First-principles data

Formula; System; Functional; Magnetic moment summed over the atomic spheres of the SiH at 9.97 fs [μ_B]; Magnetic moment summed over the atomic spheres of the SiH at 21.55 fs [μ_B]; Magnetic moment summed over the atomic spheres of the SiH at 34.84 fs [μ_B]; Magnetic moment summed over the atomic spheres of the SiH at 53.13 fs [μ_B]; Magnetic moment summed over the atomic spheres of the SiH at 72.89 fs [μ_B]; Magnetic moment summed over the atomic spheres of the SiH at 92.88 fs [μ_B]
Si(111) with a monolayer of H in on-top sites (one per top-layer Si); recoil ejection of SiH from the surface, whole-group kick to SiH, θ = 50° from the outward normal, φ random over open azimuths, E_recoil = 10.3 eV, 3 Si-Si bonds to the surface, Si 1.50 Å below the top atom, A = 1.15 nm², T = 0 K, one run; r2SCAN molecular dynamics; 0.00; 0.00; 0.00; 0.00; 0.19; 0.17